[r2SCAN+D4] potassium indium bromide (K4InBr5) (space group I4/m, tetragonal), (001) surface, d_slab = 6.5 Å: γ_surf = 0.15 J m-2
[HSE06] hafnium titanium germanide (HfTi2Ge2) (space group P4/mbm, tetragonal), (100) surface, d_slab = 10.4 Å: D(E) averaged from about 0.2 eV below to about 0.2 eV above E_F = 0.626 states/eV per atom
[PET-MAD-S 1.6 (machine-learned potential)] Sc2NS (space group P6_3/mmc, hexagonal): V/N = 14.2 Å^3/atom
[HSE06+D3(BJ)] platinum tantalum selenide (PtTa2Se6) (space group C2/m, monoclinic), nanosheet, 1-layer slab: theoretical band gap E_g = 0.00 eV